Computed values

Ir Σ5(210) grain boundary with Si at interstitial site 1 by LDA (VASP, on a learned potential's structure, mesh ang: 32) => GB segregation energy E_seg per defect -1.51 eV, grain-boundary energy γGB 0.35 J/m^2
a Σ7(123) grain boundary in Mo with O in hole 1 and C in hole 3 by LDA (CP2K, on a learned potential's structure, grid ry: 600, mesh ang: 28, transmission mesh ang: 130) => specific resistance 1.580 fΩ m²
boron impurity occupying silicon site 1 in plane 5, surrounded by 4 Si, at an amorphous Ti₀.₅₀Si₀.₅₀ contact on silicon (sample 5) by r2SCAN meta-GGA => dopant-induced volume change -11.2 Å³, energy remaining after the dopant is removed 0.00038 eV, magnitude of the residual volume change after removing the dopant 0.21 Å³
Si⁰→Si³⁺→O jump of germanium in Si(110)/SiO₂ interface model B (entry 12: Si-Si distance 2.35 Å, Si-O-Si angle 128°) by HSE06 (VASP, on relaxed structures) => reaction energy of the hop 0.890 eV
Si hopping along Al(for Si⁰)-Si¹⁺-O at a Si(110)/SiO2 interface, model E (entry 58: Si-Si 2.35 Å, Si-O-Si 147°) by r²SCAN (VASP, on a learned potential's structure, mesh: 2) => Em 1.45 eV
As_Si defect coordinated to 2 Pt and 2 Si at site 1 in plane 1 of Si/a-Pt₀.₅₀Si₀.₅₀ junction sample 2 by r²SCAN (our DFT code, on VASP's structure, spin orbit: False) => energy change on segregation from the bulk -0.75 eV, electron Schottky barrier shift ΔφBn -0.131 eV
O_ads on Ru(0001) covered with one monolayer of Pt and then dosed with 3 L of O₂ at 400 K by kinetic Monte Carlo on r²SCAN (VASP) => atomic oxygen coverage Θ 0.00 ML
Cu Σ5(310) GB model 2 with C_i at site 3 and S_Cu at the tight site by PET-MAD (a learned potential) => GB segregation energy E_seg per defect -0.52 eV, grain-boundary energy γGB 0.45 J/m^2, excess free volume 1.34 angstrom
CF₂ insertion into H₃Si-NH₂ by CCSD(T) at the basis limit => binding energy of the pre-reaction complex -21.84 kJ/mol, activation barrier for insertion 16.05 kJ/mol, product energy relative to separated reactants -159.84 kJ/mol
Se diffusion along Si⁴⁺–O–Si⁴⁺ in a-SiO₂ (model B, crossing 16, ∠Si–O–Si = 130°) at strain ε = -2.1% by PET-MAD (a learned potential, repeats: 2x2x1) => Em 1.05 eV
Ru (213̄0) grain boundary by r2SCAN meta-GGA => grain-boundary energy γGB 1.87 J/m^2, excess free volume 0.314 angstrom
substitutional B on Ge site 3 of plane 3, with 2 Ge and 2 Si nearest neighbors, in sample 1 of an amorphous Ti₀.₅₀(Si,Ge)0.50 contact to Si₀.₅Ge₀.₅ by a tunnelling model on HSE06 with spin–orbit coupling => log10(ρc [Ω·cm²]) -9.21